1. TaNb2VN4 (Pmm2): r2SCAN+rVV10 volume per atom 10.4 Å³ per atom
2. YWF6 (Fm-3m), +1% biaxial strain parallel to (001), zero out-of-plane strain: SCAN+rVV10 near-Fermi-level density of states (DOS, window half-width ≈ 0.2 eV) 1.731 states/eV per atom
3. NbMoWSSe5 (Cm): r2SCAN+D3(BJ) shortest bond length from Se to its first coordination sphere 2.524 angstrom, distance from Se to its farthest first-shell neighbor 2.590 angstrom
4. CePd2Zn3 (P6/mmm): r2SCAN near-Fermi-level density of states (DOS, window half-width ≈ 0.2 eV) 1.668 states/eV per atom, spin polarization near the Fermi level 64.64 %, largest local spin magnetic moment μ_spin 0.727 μB
5. K5AgO2Se (P4/mmm), [001] axis strained uniaxially by +1%: PBEsol+D3 electron band mass 0.46 mₑ
6. Ta4Co7Ag (R-3m), -2% uniaxial strain along [1-100]: HSE06 near-Fermi-level density of states (DOS, window half-width ≈ 0.4 eV) 0.526 states/eV per atom, spin polarization near the Fermi level 12.41 %, largest local spin magnetic moment μ_spin 2.101 μB
7. GeSn6C (R3m), at 8 GPa: r2SCAN volume per atom 25.9 Å³ per atom
8. Mg2LiCd3Cu2 (C222): vdW-DF-C09 near-Fermi-level density of states (DOS, window half-width ≈ 0.2 eV) 0.233 states/eV per atom
9. TiRh3 (Pm-3m), +1.2% equibiaxial strain in (110): PBEsol average Fermi velocity 3.942 10⁵ m/s, E_strained − E_unstrained 6.421 meV atom⁻¹, average in-plane stress (σxx + σyy)/2 (tensile > 0) 6.132 GPa
10. Ti2Ta5 (I4/mmm): GAM near-Fermi-level density of states (DOS, window half-width ≈ 0.2 eV) 1.714 states/eV per atom
11. ScCu7O12 (Im-3): r2SCAN volume per atom 9.3 Å³ per atom
12. C10H10Br4 (P21/c): GAM computed bandgap 2.84 eV
13. CuAl3As2S2 (P-4m2): PBEsol lowest zone-centre optic mode frequency (negative when imaginary) 65.61 cm^-1
14. SrPbW2O8 (I-4), keeping the BaSrW2O8 lattice: PBEsol computed minimum direct band gap 3.863 eV
15. LaZnGa3 (I-4m2): v2-sregTM near-Fermi-level density of states (DOS, window half-width ≈ 0.2 eV) 0.271 states/eV per atom
16. TiMo2Mn (F-43m): r2SCAN near-Fermi-level density of states (DOS, window half-width ≈ 0.2 eV) 0.728 states/eV per atom, average Fermi velocity 4.058 10⁵ m/s
17. WV2C (Cmcm), +3% uniaxial strain along [100]: OFR2 near-Fermi-level density of states (DOS, window half-width ≈ 0.2 eV) 0.477 states/eV per atom
18. Cd5Pb3S7Te (Cm): WC (remark: doubtful) orientationally averaged effective hole mass (harmonic average) 1.580 mₑ
19. VPbO2 (R-3m), tetrahedral spin order: LDA near-Fermi-level density of states (DOS, window half-width ≈ 0.4 eV) 0.891 states/eV per atom, largest local spin magnetic moment μ_spin 1.226 μB
20. RuTi2O6 (P312): SevenNet-l3i5 (machine-learned potential) modulus of rigidity (Hill average) 68.41 GPa, modulus of elasticity (Hill average) 185.4 GPa, elastic modulus C11 320.0 GPa, elastic modulus C12 179.9 GPa, elastic modulus C13 169.0 GPa, elastic modulus C33 259.8 GPa
21. BaCa2Zn2Ga2 (R-3m): LDA+SOC computed bandgap 0.00 eV
22. altaite (lead(II) telluride), +2.4% [110]/[001] shear strain: WC computed bandgap 0.55 eV; vs experiment: unstrained PbTe (Fm-3m): band gap 0.3 eV (298 K)
23. CuAl2-type iron distannide, -2.4% biaxial strain parallel to (001), zero out-of-plane strain: PET-OMat-S (machine-learned potential) E_strained − E_unstrained 14.86 meV atom⁻¹, average in-plane stress (σxx + σyy)/2 (tensile > 0) -5.688 GPa
24. Ag2CdSiSe2Te2 (Pc): r2SCAN volume per atom 28.5 Å³ per atom
25. TaPtSSe3 (P3m1): HSE06+D3(BJ) E_f -0.71 eV/atom
26. SrPb2SnTe3S (Pm), keeping the CaPb2SnTe3S lattice: HSE06 electron band mass 0.28 mₑ
27. V3Al (P4/mmm): MACE-MPA-0 (machine-learned potential) volume per atom 13.8 Å³ per atom
28. CsRbLi2SSe (Amm2): PET-MAD-S 1.6+D3(BJ) (machine-learned potential) E_f -1.22 eV/atom
29. Nb5W4Co (P4/mmm): SevenNet-l3i5 (machine-learned potential) (remark: without LO-TO splitting) highest-frequency Γ mode without LO–TO splitting 215 cm^-1
30. ZnVAlO4 (Imma), ferromagnetic: HSE06 net magnetic moment μ 0.29 μB per atom
31. PtLi7 (Fm-3m): PBEsol near-Fermi-level density of states (DOS, window half-width ≈ 0.2 eV) 0.344 states/eV per atom
32. NaIrF6 (R-3m): HSE06 net magnetic moment μ 0.25 μB per atom